Calculated properties

| Crystal | System | Theory | Remark | E⊥ in the film (normal to the film plane, negative if opposing P) [MV/cm] |
|---|---|---|---|---|
| a shorted capacitor of tetragonal (P4mm) BaTiO3 (001) between Ru-ended RuAl(001) electrodes | 16 cation planes thick, ending in TiO2 below and BaO above, CsCl-type RuAl strained to fit the film, abrupt single-domain model, polarized away from the top interface | TASK on r2SCAN+rVV10 geometries | not checked against measurements; the electrode is strained by up to 5.9%; carriers spilled into the film in r2SCAN+rVV10, so barriers and fields reflect a pinned band edge, not the interface | 0.3 |
| MoN(0001)/w-GaN(0001)/MoN(0001) junction in short circuit with N termination of both electrodes | monodomain ferroelectric 8 cation layers thick, NiAs-type MoN constrained to its in-plane lattice, abrupt interfaces | RPBE on r2SCAN+rVV10 geometries | not checked against measurements; an electrode reconstructed; carriers spilled into the film in r2SCAN+rVV10, so barriers and fields reflect a pinned band edge, not the interface | 12.1 |
| a shorted capacitor of tetragonal (P4mm) PbZr0.5Ti0.5O3 (001) between Ag(001) electrodes | 17 cation planes thick, ending in (Zr,Ti)O2, ordered alloy, fcc Ag strained to fit the film, abrupt single-domain model | r2SCAN+rVV10 | not checked against measurements; sensitive to the k-mesh; a band edge is near the Fermi level in r2SCAN+rVV10, so carriers may spill into the film | -4.7 |
| zero-bias junction of FE Hf0.5Zr0.5O2(111) (Pca2_1) with N-terminated MoN(0001) on both sides | ferroelectric: ordered alloy, 6 cation layers, single domain, electrodes: NiAs-type MoN strained to the ferroelectric, interfaces: abrupt, polarization reference: cubic fluorite | PBEsol on r2SCAN+rVV10 geometries | not checked against measurements; the electrode is strained by up to 5.4%; an electrode reconstructed | -1.5 |